Computed values

Compound & Method & Remark & log10 of the forward rate constant in s⁻¹ at 200 °C, per site at unit coverages & log10 of the forward rate constant in s⁻¹ at 300 °C, per site at unit coverages & log10 of the forward rate constant in s⁻¹ at 400 °C, per site at unit coverages & Common logarithm of the rate constant of the back reaction in s⁻¹ per site, at 300 °C and unit coverages \\
\hline
the reaction CH3C(O)2CHC(CH2)O* + O* → CH3C(O)2CHC(CH)O* + OH* on Mo(110) & harmonic transition-state theory on r²SCAN+rVV10//rev-vdW-DF2 & the same calculation in rev-vdW-DF2 missed its lab check on barriers & -2.8 & 0.0 & 1.9 & 7.8 \\